With PBEsol+SOC, we obtain for CsCrP2S7 [C2] a highest spin moment of any atom of 2.799 μ_B and a highest atom-resolved orbital moment m$_L$ in absolute value of 0.023 μ_B.